First-principles data

compound & system & method & remark & initial-state gallium 1s core-electron binding energy minus its mean value in the film without defects [eV] & initial-state contribution to the Ga 1s binding energy shift, referenced to the same atom with no defect present [eV] \\
\hline
a-InGaZnO4 at a low density of 4.75 g/cm³ & Ga atom (bonded to 4 O; 3.16 Å from the defect) at an O vacancy holding one H (charge -1; as H on metal; the missing O was bonded to 3 In; nearest metals In at 1.6 Å, In at 1.9 Å, In at 2.1 Å, Zn at 3.0 Å and Zn at 3.3 Å) & r²SCAN & not checked against measurements; a learned potential made the glass; it may ionize in a larger cell; metals trap two of the electrons, and in HSE06 such forms are almost never as stable as charge +1; without the cell's charged background, about 0.2 eV higher per unit of positive charge; with the core hole its sign may differ & -0.03 & -0.23 \\